First-principles data

formula	symmetry	theory	calculated bandgap energy [eV]
Al$_8$Ga$_4$AuPtLa$_2$	I4/mmm	HSE06 hybrid DFT	0.00
HfSn3S7Se	R3m	ωB97X	5.79